{"compound": "electron-induced heterolytic cleavage CoOCl → CoCl⁺ + O⁻ in the gas phase", "method": "B2GP-PLYP-D3(BJ)//ωB97X-D3(BJ)", "remark": "not checked against measurements", "thermodynamic energy threshold E_thr at 0 K [eV]": 11.71}
{"compound": "amorphous In-Ga-Zn oxide (In:Ga:Zn = 1:2:1)", "system": "O atom (bonded to 1 In and 2 Ga; 2.79 Å from the defect) at an O vacancy holding one H (charge +1; as H on metal; the missing O was bonded to 3 In and 1 Ga; nearest metals In at 1.9 Å, In at 2.5 Å, In at 2.6 Å, Ga at 2.7 Å and Zn at 3.0 Å)", "method": "r²SCAN", "remark": "such values missed their lab check; a learned potential made the glass; includes a lasting rearrangement of the glass", "¹⁷O quadrupolar coupling constant C_Q [MHz]": 5.60, "ηQ": 0.16}